Relaxed structures from a DFT study of these cases:
- an As vacancy with added O near the interface of Al2O3 on As-terminated GaAs(001)
- an As vacancy near the interface of Al2O3 on As-terminated GaAs(001)

They can include metastable forms and reference structures, such as a clean host or a free molecule. Learned potentials proposed many of the starting structures, and made any amorphous part.

A periodic cell (Al56As55Ga48H4O79, net moment 1 μB), relaxed in HSE06:
242
Lattice="11.3358 0 0 0 11.3358 0 -0.0883 -0.3394 31.3893" pbc="T T T"
As 9.632 3.476 0.035
As 3.636 3.527 0.263
As 1.115 6.518 0.255
As 7.567 7.338 0.291
As 0.872 0.397 0.377
H 0.053 5.466 0.526
As 10.34 10.034 0.545
As 4.874 10.155 0.744
As 6.573 0.583 0.918
Ga 8.6 5.3 1.373
Ga 11.185 2.533 1.603
Ga 5.4 2.691 1.736
Ga 2.722 5.285 1.678
Ga 0.054 8.078 1.789
Ga 5.925 8.18 1.868
Ga 2.772 11.025 1.874
Ga 8.596 10.946 2.072
As 7.102 3.981 2.982
As 4.264 6.743 3.036
As 1.343 3.856 3.141
As 9.865 6.686 3.105
As 1.464 9.485 3.235
As 4.152 1.172 3.265
As 9.968 1.169 3.28
As 7.17 9.541 3.445
Ga 5.682 5.329 4.48
Ga 11.3 5.302 4.542
Ga 8.441 2.582 4.557
Ga 2.902 8.079 4.602
Ga 0.035 10.976 4.614
Ga 5.633 11.047 4.645
Ga 2.744 2.55 4.668
Ga 8.585 8.048 4.705
As 7.089 1.123 6.01
As 9.889 3.929 6.016
As 4.267 3.95 5.984
As 1.433 6.684 5.984
As 7.07 6.678 6.03
As 9.98 9.549 6.043
As 4.253 9.564 6.024
As 1.414 1.054 6.064
Ga 5.664 2.525 7.419
Ga 11.308 2.483 7.423
Ga 2.854 5.322 7.437
Ga 0.069 8.129 7.427
Ga 5.696 8.159 7.42
Ga 8.522 10.997 7.405
Ga 8.495 5.305 7.469
Ga 2.85 10.979 7.466
As 4.285 1.084 8.85
As 1.425 3.883 8.834
As 4.282 6.749 8.842
As 9.947 6.743 8.836
As 7.115 9.578 8.835
As 9.927 1.06 8.856
As 7.089 3.883 8.881
As 1.451 9.539 8.874
Ga 0.007 5.302 10.243
Ga 2.846 2.48 10.266
Ga 8.513 2.461 10.288
Ga 5.695 5.342 10.264
Ga 2.897 8.153 10.287
Ga 8.547 8.168 10.256
Ga 0.009 10.954 10.259
Ga 5.722 11.015 10.264
As 1.458 6.698 11.645
As 1.441 1.021 11.656
As 7.161 1.025 11.744
As 4.276 3.93 11.665
As 9.899 3.927 11.681
As 7.143 6.741 11.68
As 4.313 9.601 11.681
As 9.917 9.577 11.717
Ga 11.297 2.427 12.993
Ga 5.737 2.53 13.037
Ga 0.027 8.103 13.021
Ga 2.838 5.303 13.112
Ga 5.803 8.235 13.061
Ga 2.894 10.998 13.119
Ga 8.519 5.35 13.173
Ga 8.547 10.944 13.272
As 1.434 3.734 14.402
As 4.327 6.855 14.431
As 1.436 9.493 14.437
As 4.357 1.145 14.454
As 10.056 6.704 14.548
As 10.002 1.109 14.576
As 7.114 3.874 14.602
As 7.154 9.437 14.705
Ga 5.315 5.073 15.716
Ga 2.87 2.44 15.93
Ga -0.014 5.027 15.851
Ga 2.897 8.205 15.915
Ga 0.196 10.985 15.904
Ga 5.746 11.087 15.914
Ga 8.558 2.464 16.108
Ga 8.844 8.147 16.174
As 2.005 6.071 16.953
As 3.758 10.206 17.176
As 9.62 10.221 17.155
As 1.952 0.609 17.358
As 3.748 4.339 17.388
As 7.062 1.048 17.532
As 9.989 3.859 17.504
H 5.966 2.132 17.665
Al 8.823 5.931 18.079
O 7.153 6.172 18.396
H 1.594 6.334 18.381
Al 9.995 9.865 19.462
Al 4.177 10.292 19.58
O 9.61 6.162 19.674
O 10.909 8.344 19.944
O 5.262 0.357 20.075
Al 6.983 6.262 20.103
O 8.332 10.143 20.096
O 2.468 10.417 20.154
Al 7.2 0.16 20.305
O 2.642 2.018 20.309
O 2.277 7.502 20.263
O 4.931 8.918 20.26
Al 1.199 9.088 20.408
Al 1.4 0.609 20.47
O 8.155 1.701 20.537
O 5.384 3.235 20.486
O -0.011 10.686 20.456
Al 4.358 1.792 20.624
O 0.177 2 20.591
O 0.287 4.705 20.615
O 5.199 6.146 20.566
O 7.795 4.717 20.72
Al 4.072 7.532 20.703
O 2.778 4.686 20.814
Al 1.528 5.954 20.829
Al 7.132 3.14 20.947
Al 9.765 4.84 20.904
O 7.798 7.629 20.897
Al 1.436 3.314 20.95
Al 9.63 7.476 20.976
Al 4.499 4.656 21.222
Al 9.904 1.702 21.277
Al 7.797 9.21 21.795
O 9.587 3.31 22.021
O 9.575 8.98 22.113
O 7.17 10.932 22.107
O 9.829 6.11 22.185
O 1.041 9.079 22.173
O 1.677 0.64 22.323
O 4.329 1.626 22.388
Al 10.907 10.187 22.375
O 10.08 0.461 22.5
O 1.322 6.399 22.542
O 3.777 7.631 22.459
O 6.929 2.813 22.687
O 1.405 3.469 22.892
O 4.761 4.443 22.916
Al 2.096 7.951 22.999
Al 3.297 0.354 23.062
O 3.932 10.159 23.085
O 6.651 8.554 23.161
Al 4.904 8.796 23.224
Al 8.514 3.068 23.43
Al 5.373 2.52 23.513
Al 1.293 1.837 23.603
Al 7.49 0.227 23.743
Al 1.279 5.086 23.718
Al 9.528 5.949 23.894
O 11.18 10.374 24.179
O 8.599 1.563 24.264
O 5.969 0.872 24.392
O 8.468 4.532 24.353
O 8.729 7.4 24.44
O 2.685 1.151 24.524
Al 10.009 0.432 24.558
O 11.255 1.835 24.642
Al 4.567 5.019 24.623
O 2.733 5.567 24.621
O 8.636 10.434 24.572
O 11.074 5.375 24.669
O 2.027 8.476 24.675
Al 6.703 7.674 24.801
O 4.918 8.249 24.921
O 4.932 3.285 25.001
O 6.254 5.932 25.015
Al 9.087 8.896 25.321
Al 0.752 9.532 25.374
Al 7.476 4.908 25.831
Al 3.475 8.986 25.769
Al 5.577 0.329 26.033
O 4.199 10.583 26.009
Al 2.816 0.542 26.207
O 7.551 8.516 26.251
O 10.702 8.761 26.27
Al -0.044 1.992 26.422
Al 2.717 6.023 26.391
O 1.845 10.371 26.394
O 10.273 0.531 26.528
O 4.136 5.03 26.508
Al 10.803 5.124 26.493
O 8.972 5.617 26.607
O 1.683 1.881 26.842
Al 4.721 3.377 26.76
O 4.439 1.502 26.864
O 6.958 0.033 26.957
O 10.599 3.476 27.002
O 6.548 3.849 26.972
O 1.119 5.612 26.971
O 3.158 7.681 26.955
Al 7.7 8.412 27.974
Al 11.105 8.696 28.083
Al 10.312 0.318 28.291
O 3.761 3.155 28.437
Al 8.817 5.66 28.383
O 7.412 6.748 28.482
Al 1.704 2.36 28.582
O 9.396 8.609 28.604
Al 6.929 0.135 28.666
O 11.19 1.773 28.743
Al 6.802 3.582 28.74
O 10.534 5.525 28.663
O 1.028 7.632 28.67
Al 2.948 7.717 28.745
O 0.175 10.343 28.674
Al 4.435 1.399 28.758
O 8.465 4.038 28.898
Al 1.034 5.748 28.891
O 5.134 -0.229 29.036
O 6.229 1.938 28.996
O 8.788 0.01 29.133
O 2.648 0.895 29.079
Al 10.538 3.55 29.055
O 1.056 3.903 29.149
O 2.898 5.908 29.067
O 7.099 9.527 29.225
O 4.829 7.794 29.296
O 5.655 4.875 29.409
O 2.934 9.431 29.379
Al 1.739 10.745 29.546
Al 3.897 4.504 29.627
Al 6.104 6.585 29.734
Al 4.746 9.546 29.742
Al 8.79 9.713 29.953
H 6.872 0.406 30.855

A periodic cell (Al56As55Ga48H4O79, net moment 1 μB), relaxed in HSE06:
242
Lattice="11.3358 0 0 0 11.3358 0 -0.0883 -0.3394 31.3893" pbc="T T T"
As 9.625 3.48 0.029
As 1.102 6.516 0.249
As 3.621 3.526 0.264
As 7.559 7.35 0.296
As 0.864 0.412 0.372
H 0.039 5.466 0.523
As 10.337 10.048 0.552
As 4.861 10.173 0.738
As 6.56 0.597 0.908
Ga 8.587 5.309 1.373
Ga 11.168 2.551 1.612
Ga 5.384 2.698 1.738
Ga 2.709 5.293 1.675
Ga 0.042 8.084 1.784
Ga 5.905 8.195 1.865
Ga 2.755 11.04 1.875
Ga 8.578 10.963 2.067
As 7.077 4.001 2.976
As 4.237 6.764 3.028
As 1.32 3.878 3.14
As 9.843 6.704 3.099
As 1.439 9.503 3.23
As 4.127 1.189 3.264
As 9.94 1.189 3.277
As 7.144 9.564 3.437
Ga 11.271 5.324 4.543
Ga 5.651 5.352 4.473
Ga 8.41 2.604 4.555
Ga 2.871 8.098 4.6
Ga 0.003 10.996 4.611
Ga 5.604 11.066 4.644
Ga 2.714 2.568 4.666
Ga 8.555 8.07 4.697
As 7.048 1.153 6.005
As 4.225 3.982 5.975
As 9.848 3.959 6.01
As 1.393 6.715 5.981
As 7.027 6.712 6.018
As 4.212 9.592 6.018
As 9.937 9.579 6.037
As 1.37 1.083 6.058
Ga 11.261 2.513 7.421
Ga 5.618 2.559 7.412
Ga 2.808 5.35 7.436
Ga 0.021 8.16 7.423
Ga 5.648 8.188 7.418
Ga 8.477 11.029 7.404
Ga 8.447 5.342 7.458
Ga 2.802 11.007 7.459
As 4.226 1.124 8.834
As 1.367 3.921 8.829
As 4.221 6.79 8.84
As 9.893 6.778 8.828
As 7.061 9.613 8.828
As 9.869 1.102 8.854
As 7.027 3.937 8.866
As 1.392 9.578 8.864
Ga 11.281 5.341 10.245
Ga 5.659 11.056 10.246
Ga 2.786 2.515 10.259
Ga 8.449 2.523 10.271
Ga 5.629 5.386 10.265
Ga 2.819 8.186 10.284
Ga 8.488 8.201 10.25
Ga 11.285 10.991 10.257
As 1.373 1.07 11.651
As 7.08 1.098 11.706
As 4.197 3.978 11.661
As 9.827 3.979 11.68
As 1.377 6.743 11.656
As 7.078 6.782 11.677
As 9.856 9.612 11.705
As 4.231 9.653 11.656
Ga 11.227 2.479 12.991
Ga 5.658 2.583 13.03
Ga 5.719 8.292 13.025
Ga 2.744 5.333 13.118
Ga 11.259 8.124 13.053
Ga 2.817 11.041 13.113
Ga 8.455 5.404 13.192
Ga 8.48 11.024 13.204
As 1.309 3.801 14.44
As 4.256 6.895 14.403
As 1.362 9.536 14.429
As 9.941 1.134 14.549
As 4.246 1.224 14.452
As 7.048 3.896 14.602
As 9.905 6.804 14.606
As 7.047 9.579 14.606
Ga 5.229 5.1 15.669
Ga 5.665 -0.165 15.867
Ga 11.145 5.102 15.876
Ga 2.808 8.216 15.884
Ga 0.112 11.006 15.915
Ga 2.758 2.491 15.96
Ga 8.503 2.454 16.104
Ga 8.534 8.246 16.17
As 1.888 6.112 16.939
As 3.716 10.22 17.125
As 9.559 10.252 17.161
As 1.897 0.6 17.398
As 3.662 4.407 17.373
As 7.005 1.05 17.541
As 9.907 3.821 17.506
H 5.899 2.129 17.706
H 1.508 6.401 18.369
O 7.072 6.38 18.489
Al 8.467 5.386 18.718
Al 10.049 9.836 19.418
Al 4.272 10.191 19.481
O 9.706 6.13 19.735
Al 6.449 7.218 19.825
O 5.089 8.625 19.936
O 10.905 8.326 19.968
O 5.328 0.224 20.106
O 8.425 10.112 20.14
O 8.171 4.34 20.238
O 2.601 10.256 20.166
Al 7.286 0.097 20.321
O 2.741 1.949 20.279
O 2.238 7.443 20.252
Al 1.499 0.539 20.424
O 5.474 3.196 20.442
Al 1.2 9.043 20.406
O 0.091 10.632 20.429
O 8.261 1.581 20.57
Al 4.455 1.731 20.593
O 0.271 1.934 20.602
O 0.357 4.612 20.626
O 5.11 6.197 20.551
Al 3.952 7.515 20.713
Al 7.245 3.041 20.839
O 2.838 4.63 20.813
Al 1.556 5.872 20.823
Al 1.53 3.236 20.95
Al 9.881 4.755 20.923
O 7.75 7.737 20.887
Al 9.603 7.423 20.965
Al 4.58 4.631 21.172
Al 9.995 1.649 21.291
Al 7.892 9.226 21.906
O 9.709 3.248 22.076
O 7.226 10.906 22.142
O 9.778 6.041 22.202
O 9.631 8.901 22.18
O 1.078 9.028 22.18
O 1.784 0.592 22.294
O 4.412 1.656 22.363
O 3.779 7.719 22.445
Al 10.961 10.119 22.391
O 10.167 0.397 22.505
O 1.353 6.339 22.535
O 7.015 2.869 22.613
O 1.479 3.416 22.897
O 4.837 4.458 22.884
Al 3.409 0.364 23.042
Al 2.089 7.893 23.028
O 4.147 10.221 22.984
O 6.69 8.531 23.216
Al 4.947 8.792 23.299
Al 8.581 3.04 23.421
Al 5.451 2.581 23.461
Al 1.347 1.772 23.577
Al 1.315 5.027 23.723
Al 7.529 0.212 23.773
Al 9.548 5.908 23.919
O 8.655 1.531 24.245
O 11.234 10.33 24.195
O 6.026 0.913 24.382
O 8.496 4.486 24.372
Al 10.065 0.394 24.541
O 2.741 1.111 24.509
O 8.761 7.365 24.474
O -0.023 1.787 24.627
Al 4.607 5.017 24.611
O 2.77 5.565 24.605
O 8.68 10.4 24.572
O 11.109 5.338 24.672
O 2.067 8.458 24.683
Al 6.743 7.644 24.841
O 4.974 3.288 24.975
O 6.29 5.909 25.026
O 4.928 8.212 24.962
Al 9.124 8.867 25.342
Al 0.79 9.502 25.403
Al 7.504 4.868 25.838
Al 3.487 8.986 25.819
Al 5.616 0.346 26.011
O 4.256 10.577 25.961
Al 2.864 0.523 26.195
O 7.583 8.504 26.271
O 10.737 8.736 26.291
Al -0.006 1.964 26.404
Al 2.746 6.009 26.389
O 1.927 10.318 26.403
O 10.317 0.5 26.517
O 4.161 5.015 26.495
Al 10.833 5.098 26.506
O 8.995 5.59 26.607
Al 4.746 3.364 26.744
O 4.463 1.493 26.848
O 1.717 1.843 26.835
O 6.993 0.04 26.937
O 10.631 3.443 26.987
O 6.565 3.82 26.974
O 1.152 5.591 26.97
O 3.175 7.661 26.974
Al 7.726 8.389 27.995
Al 11.126 8.672 28.108
Al 10.339 0.299 28.284
O 3.785 3.139 28.427
Al 8.837 5.635 28.382
O 7.433 6.724 28.49
Al 6.95 0.117 28.649
Al 1.728 2.337 28.578
O 10.559 5.498 28.642
O 9.418 8.591 28.622
Al 4.457 1.383 28.75
O 11.218 1.751 28.741
Al 6.817 3.56 28.744
O 1.048 7.607 28.681
O 0.204 10.325 28.669
Al 2.966 7.695 28.763
O 8.483 4.013 28.887
Al 1.058 5.725 28.899
O 5.15 -0.254 29
O 6.245 1.916 28.994
O 8.811 -0.001 29.117
O 2.675 0.878 29.081
Al 10.562 3.522 29.061
O 1.079 3.88 29.144
O 2.92 5.887 29.077
O 7.121 9.523 29.222
O 4.846 7.783 29.297
O 5.674 4.855 29.411
O 2.946 9.415 29.383
Al 3.916 4.48 29.631
Al 1.757 10.734 29.56
Al 6.117 6.568 29.741
Al 4.758 9.537 29.742
Al 8.806 9.713 29.96
H 6.848 0.425 30.842

A periodic cell (Al56As55Ga48H4O79, charge -1), relaxed in HSE06:
242
Lattice="11.3358 0 0 0 11.3358 0 -0.0883 -0.3394 31.3893" pbc="T T T"
As 9.637 3.484 0.046
As 3.643 3.534 0.264
As 1.135 6.527 0.256
As 7.571 7.346 0.284
As 0.876 0.399 0.378
H 0.073 5.474 0.528
As 10.343 10.035 0.542
As 4.881 10.158 0.742
As 6.581 0.587 0.914
Ga 8.613 5.313 1.383
Ga 11.196 2.543 1.611
Ga 5.413 2.699 1.735
Ga 2.738 5.293 1.685
Ga 0.07 8.086 1.791
Ga 5.937 8.189 1.873
Ga 2.783 11.033 1.877
Ga 8.607 10.954 2.074
As 7.116 3.989 2.985
As 4.282 6.75 3.042
As 1.359 3.865 3.147
As 9.883 6.696 3.109
As 1.48 9.493 3.238
As 4.167 1.18 3.266
As 9.983 1.175 3.283
As 7.186 9.549 3.448
Ga 5.703 5.339 4.491
Ga 8.461 2.593 4.566
Ga 11.319 5.313 4.553
Ga 2.922 8.09 4.611
Ga 0.054 10.987 4.624
Ga 2.765 2.56 4.676
Ga 8.606 8.059 4.713
Ga 5.653 11.058 4.654
As 7.11 1.134 6.017
As 9.91 3.94 6.023
As 4.289 3.96 5.991
As 1.456 6.696 5.992
As 7.095 6.687 6.036
As 4.275 9.574 6.03
As 1.436 1.064 6.07
As 10.001 9.561 6.051
Ga -0.003 2.495 7.438
Ga 5.69 2.539 7.435
Ga 0.093 8.143 7.442
Ga 5.726 8.172 7.432
Ga 8.546 11.01 7.422
Ga 2.88 5.335 7.451
Ga 8.52 5.316 7.487
Ga 2.874 10.99 7.48
As 1.452 3.895 8.842
As 4.318 6.759 8.848
As 9.973 6.756 8.846
As 7.142 9.59 8.848
As 4.312 1.095 8.858
As 9.952 1.074 8.867
As 7.116 3.894 8.897
As 1.478 9.55 8.884
Ga 2.878 2.493 10.283
Ga 8.541 2.473 10.316
Ga 0.038 5.319 10.26
Ga 5.729 5.359 10.291
Ga 2.938 8.166 10.296
Ga 8.574 8.178 10.28
Ga 0.033 10.965 10.279
Ga 5.754 11.034 10.287
As 1.512 6.707 11.643
As 1.471 1.036 11.663
As 4.31 3.939 11.681
As 9.923 3.954 11.692
As 7.171 6.758 11.706
As 4.348 9.613 11.693
As 9.949 9.585 11.731
As 7.197 1.03 11.77
Ga -0.015 2.447 12.996
Ga 0.074 8.1 13.019
Ga 5.779 2.548 13.065
Ga 2.87 5.31 13.137
Ga 5.849 8.274 13.102
Ga 2.928 11.014 13.133
Ga 8.573 5.393 13.219
Ga 8.566 10.922 13.322
As 1.451 3.746 14.417
As 4.366 6.863 14.445
As 1.465 9.512 14.434
As 4.394 1.155 14.47
As 10.033 1.125 14.567
As 7.158 3.889 14.632
As 10.1 6.776 14.555
As 7.222 9.398 14.775
Ga -0.036 5.038 15.849
Ga 5.365 5.097 15.76
Ga 2.899 2.456 15.941
Ga 2.909 8.204 15.911
Ga 0.216 11.008 15.91
Ga 5.782 11.062 15.909
Ga 8.616 2.464 16.146
Ga 8.919 8 16.414
As 2.006 6.075 16.945
As 9.658 10.231 17.12
As 3.779 10.202 17.169
As 1.983 0.617 17.358
As 3.759 4.355 17.396
As 7.077 1.038 17.539
As 9.98 3.897 17.536
H 5.975 2.116 17.68
Al 8.723 6.007 18.015
O 7.039 6.018 18.431
H 1.607 6.351 18.375
Al 9.99 9.861 19.413
Al 4.161 10.28 19.571
O 9.524 6.158 19.662
O 10.89 8.332 19.941
O 5.24 0.348 20.062
Al 6.96 6.218 20.12
O 8.327 10.128 20.079
Al 7.196 0.154 20.246
O 2.452 10.407 20.153
O 2.621 2.014 20.31
O 2.26 7.499 20.267
O 4.908 8.922 20.299
Al 1.177 9.082 20.401
Al 1.383 0.599 20.453
O 8.142 1.695 20.532
O 5.357 3.221 20.486
O -0.027 10.673 20.455
Al 4.336 1.776 20.612
O 0.16 1.988 20.585
O 0.258 4.705 20.602
O 5.169 6.136 20.599
Al 4.054 7.522 20.711
O 2.746 4.68 20.808
O 7.767 4.7 20.785
Al 1.498 5.951 20.813
Al 7.104 3.121 20.942
Al 1.408 3.311 20.929
Al 9.726 4.836 20.875
Al 9.591 7.468 20.948
O 7.753 7.622 20.89
Al 4.468 4.64 21.215
Al 9.885 1.695 21.265
Al 7.772 9.208 21.766
O 9.581 3.299 22.02
O 9.544 8.965 22.11
O 7.149 10.929 22.078
O 9.812 6.105 22.167
O 1.019 9.071 22.169
O 1.657 0.627 22.316
O 4.31 1.603 22.38
Al 10.876 10.17 22.352
O 10.059 0.452 22.494
O 1.302 6.392 22.533
O 3.754 7.621 22.468
O 6.905 2.786 22.684
O 1.384 3.461 22.881
O 4.726 4.412 22.912
Al 2.073 7.944 22.99
Al 3.272 0.34 23.054
O 3.891 10.141 23.13
O 6.633 8.556 23.159
Al 4.887 8.788 23.214
Al 8.493 3.06 23.412
Al 5.347 2.507 23.502
Al 1.273 1.829 23.584
Al 7.467 0.222 23.714
Al 1.261 5.076 23.699
Al 9.51 5.939 23.868
O 11.148 10.356 24.166
O 8.577 1.557 24.253
O 8.452 4.522 24.344
O 5.946 0.852 24.385
O 8.71 7.384 24.436
Al 9.985 0.423 24.527
O 2.664 1.149 24.518
O 11.237 1.82 24.628
Al 4.548 5.003 24.614
O 2.711 5.549 24.614
O 8.61 10.431 24.559
O 11.055 5.362 24.654
O 2.001 8.457 24.674
Al 6.687 7.667 24.789
O 4.904 8.238 24.917
O 4.928 3.273 25
O 6.237 5.922 25.006
Al 9.07 8.892 25.299
Al 0.729 9.523 25.359
Al 7.464 4.901 25.818
Al 3.459 8.974 25.75
Al 5.559 0.314 26.025
O 4.178 10.57 26.02
Al 2.796 0.532 26.197
O 7.539 8.509 26.242
O 10.682 8.755 26.263
Al -0.063 1.982 26.4
Al 2.697 6.015 26.379
O 1.816 10.368 26.379
O 10.254 0.529 26.528
O 4.116 5.02 26.499
Al 10.787 5.109 26.467
O 8.963 5.601 26.605
O 1.659 1.868 26.842
Al 4.711 3.369 26.755
O 4.422 1.492 26.858
O 3.142 7.673 26.946
O 6.937 0.021 26.956
O 10.593 3.466 26.997
O 6.537 3.849 26.969
O 1.095 5.609 26.964
Al 7.693 8.408 27.964
Al 11.093 8.695 28.072
Al 10.297 0.315 28.289
O 3.769 3.153 28.432
Al 8.808 5.649 28.379
O 7.407 6.743 28.478
Al 1.666 2.341 28.581
O 9.386 8.606 28.601
Al 6.915 0.129 28.663
Al 4.422 1.396 28.748
Al 6.789 3.577 28.734
O 10.52 5.514 28.683
O 1.013 7.627 28.662
Al 2.936 7.711 28.734
O 0.165 10.34 28.671
O 11.169 1.768 28.762
O 8.454 4.028 28.899
Al 1.019 5.742 28.881
O 5.12 -0.231 29.04
O 6.221 1.932 28.99
O 8.774 0.001 29.132
O 2.634 0.893 29.077
Al 10.525 3.55 29.064
O 1.049 3.896 29.145
O 2.885 5.902 29.055
O 7.086 9.518 29.219
O 4.817 7.787 29.294
O 5.649 4.876 29.407
O 2.923 9.425 29.375
Al 1.728 10.739 29.545
Al 3.89 4.502 29.618
Al 6.1 6.585 29.731
Al 4.737 9.54 29.74
Al 8.777 9.703 29.954
H 6.879 0.408 30.851
